Calculated properties

Calculations on Ge-site-doped SiGe (F-43m) with 2.2×10²⁰ B atoms per cm³ (0.926% of that sublattice) (ordered alloy, periodic array of neutral dopants, at the undoped r2SCAN lattice, no spin-orbit coupling) with r²SCAN (remark: not checked against measurements) yield an energy of the L valley above the CBM (undoped) of 0.421 eV and a change in L-valley energy upon doping, measured from the conduction band edge of -0.006 eV.
Calculations on a pair made of antimony at a substitutional site and a nitrogen interstitial defect in silicon (net spin 0 μB at charge +2 and 1 μB at charge +1) with DD-r2SCAN + one-dimensional multiphonon theory with HSE06 coupling (remark: such values missed their lab check badly, and real capture can be far faster) yield a direct NMP hole capture cross section, 300 K, charge state +1 of 1e-16 cm².
With LDA on r2SCAN+rVV10 geometries, we obtain for wz-AlN with V_N at the 180° DW on (10-10) (the zigzag inversion boundary IDB*, at -2% biaxial strain across the polar axis, charge +1, one defect per 92 Å² of wall, wall moving held flat) (remark: not checked against measurements; uncorrected for its images' field, which can attract the wall) a domain-wall step barrier through the defect, easier direction of 3.150 eV, an energy barrier for the domain wall to step through the defect in the harder direction of 3.435 eV, a largest overall uphill energy for the domain wall to get past the defect, easier of the two directions of 3.964 eV and an E_a for domain-wall motion past the defect (overall, hard direction) of 3.979 eV.
Calculations on the removal of one surface atom as RuCl4(g) on clean Ru(0001) surface after uptake of 11.9 Cl atoms/nm² (0.76 nm² cell) with rev-vdW-DF2//r2SCAN+rVV10 (remark: not checked against measurements; an upper bound) yield an energy required for removal at the least strongly held site found, any ligands being taken from the surface of 4.09 eV.
With r2SCAN+rVV10, we obtain for iPrOH adsorbed on bare Ge(100), with buckled dimers (p(2×2)) (coverage 0.78 per nm², intact) a q_ads (Bader, net) of 0.03 e and an adsorption-induced vacuum level shift of -0.56 eV.
With transition-state theory on optB88-vdW//r2SCAN+rVV10, we obtain for the reaction [CH3S]* + Hf(NMe2)4 → NMe2* + [CH3S]Hf(NMe2)3 (Hf(NMe2)4 = tetrakis(dimethylamido)hafnium) at a full inhibitor layer of methanethiol (bound by MeSH → CH3S* + ½ H2; 6.1 per nm²) on bare Cu(111) (1.48 nm² cell, gas at 10 Pa) (remark: not checked against measurements; a lower path may exist; an unconfirmed saddle; with estimated vibrations) a log10 of the surface reaction rate constant relative to the adsorbed state, k in s⁻¹, T = 250 °C of -13.4.
With r²SCAN, we obtain for the 10 O atoms (those within 4 Å of the defect) at interstitial H (charge -1; as H on metal; nearest metals In at 1.8 Å, In at 2.3 Å, Ga at 3.2 Å, Zn at 3.5 Å and Ga at 3.5 Å) in amorphous InGaZnO4 with a low mass density of 5.53 g cm⁻³ (remark: not checked against measurements; a learned potential made the glass; usually not the lowest form at this charge; without the cell's charged background, about 0.2 eV higher per unit of positive charge) a mean initial-state O 1s core-level shift (CLS) in binding energy vs. the same atoms without the defect of -0.23 eV.
Calculations on the band of the bend of GeH bonded to two Ge and Si (mixed with the bend of GeH bonded to Ge and two Si; 2 modes per cell) on Si0.5Ge0.5(100), with OH on each dimer's Si and H on its Ge, on alternate sides of the row (1.2 nm² cell) with GGA-PBEsol (remark: one random arrangement of the alloy) yield a harmonic vibrational frequency (intensity-weighted average) of 529 1/cm.
With r2SCAN+rVV10, we obtain for bis(ethylcyclopentadienyl)ruthenium adsorbed on a full inhibitor layer of ethanol (bound by EtOH + OH* → C2H5O* + H2O; 5.4 per nm²) on amorphous Al2O3 with 7.2 OH per nm² (1.11 nm² cell) (remark: one patch of a glass that a learned potential made; the slab has a lower form) a shortest distance from the molecule's Ru to an inhibitor's H of 3.01 Å, a Δz of the precursor's Ru from the undisturbed layer's top heavy atom, positive above it of 1.4 Å and a Bader net charge of the adsorbate of 0.03 e.
Calculations on one Cr atom on a free-standing InSe monolayer missing one Se atom from its upper face with RPBE on r2SCAN+rVV10 geometries (remark: not checked against measurements; a trap on the path costs more to leave; from below, a trap on the path costs more to leave) yield an energy barrier for penetration through the sheet from above, measured from the landing site of 0.82 eV and an out-of-plane diffusion barrier across the sheet from the bottom side, from the landing site of 0.53 eV.
With transition-state theory on r2SCAN+rVV10, we obtain for the reaction N-H* + ZrCl4 → N-ZrCl3* + HCl (first ligand exchange) on α-cristobalite SiO2(101) with 4.9 NH2 per nm² (1.63 nm² cell) (remark: this method missed its lab check on barriers; the products lie above the transition state; the surface is metastable, as it has a lower form) a log10 surface reaction rate constant (s⁻¹, from the adsorbed state, 100 °C) of -1.0, a log10 surface reaction rate constant (s⁻¹, from the adsorbed state, 200 °C) of 1.7, a log10 surface reaction rate constant (s⁻¹, from the adsorbed state, 300 °C) of 3.5 and a log10 surface reaction rate constant (s⁻¹, from the adsorbed state, 400 °C) of 4.8.
Calculations on Y2Mo3Si4 [P21/c, no. 14] (r2SCAN structure, axes c < a < b) with r2SCAN + Boltzmann transport with a constant mean free path (remark: not checked against measurements) yield a three-axis average of the transverse orbital MR at a field-mean free path product of 100 T nm of 4.4 %, a three-axis average of the transverse orbital MR at a field-mean free path product of 1000 T nm of 110 %, an orbital LMR at B × MFP = 100 T nm (mean of three axes) of 2.2 % and an orbital LMR at B × MFP = 1000 T nm (mean of three axes) of 32 %.